hexagonal zirconium in #194, solute Na atoms | r²SCAN (remark: this method missed its lab check on differences between solutes) | equilibrium activation energy of diffusion by vacancies, from its most stable site: 2.85 eV
hexagonal hafnium in #194, solute Mn atoms | PBEsol on r²SCAN geometries (remark: the same calculation in r2SCAN missed its lab check on differences between solutes) | equilibrium activation energy of diffusion by vacancies, from its most stable site: 3.27 eV
cubic tungsten in #223, solute Ga atoms | r²SCAN (remark: this method missed its lab check on differences between solutes) | equilibrium activation energy of diffusion by vacancies, from its most stable site: 6.53 eV